First-principles data

- cubic BN, nearest-neighbor C<sub>N</sub>–Be<sub>B</sub> pair, charge -1, spin 1/2, about C3v symmetry, nucleus: B with 4 N at 1.56 to 1.57 Å, 2.85 Å from the atom with the most spin, mean of 3 alike: HSE06 (remark: in a test radical the isotropic part was over 25% off the all-electron value) a<sub>iso</sub>(¹¹B) -1.65 MHz, b(¹¹B) (A∥ = a + 2b) 0.83 MHz
- 4H-SiC, nearest-neighbor Mg<sub>Si</sub>–B<sub>Si</sub> pair, 4H polytype, charge 0, spin 3/2, on the quasi-cubic site of Si and the quasi-cubic site of Si, about C1 symmetry, nucleus: B with 4 C at 1.67 to 1.77 Å, part of the defect, 1.67 Å from the atom with the most spin: PBEsol on HSE06 geometries (remark: the ground state is unsure) a<sub>iso</sub>(¹¹B) -5.02 MHz, b(¹¹B) (A∥ = a + 2b) 0.59 MHz, site spin magnetisation (Voronoi-cell integration) 0.015 electrons
- ZB GaAs, nearest-neighbor V<sub>Ga</sub>–B<sub>Ga</sub> pair, charge -2, spin 1/2, about Cs symmetry, nucleus: B with 4 As at 2.13 to 2.16 Å, part of the defect, 2.13 Å from the atom with the most spin: r2SCAN on HSE06 geometries (remark: in a test radical the isotropic part was over 25% off the all-electron value) a<sub>iso</sub>(¹¹B) -6.79 MHz, b(¹¹B) (A∥ = a + 2b) 1.22 MHz
- wurtzite AlN (P6<sub>3</sub>mc), nearest-neighbor Ca<sub>Al</sub>–B<sub>Al</sub> pair, charge +1, spin 1, about C1 symmetry, nucleus: B with 3 N at 1.45 to 1.54 Å, part of the defect, 2.82 Å from the atom with the most spin: HSE06 (remark: in a test radical the isotropic part was over 25% off the all-electron value) a<sub>iso</sub>(¹¹B) 0.36 MHz, b(¹¹B) (A∥ = a + 2b) 0.35 MHz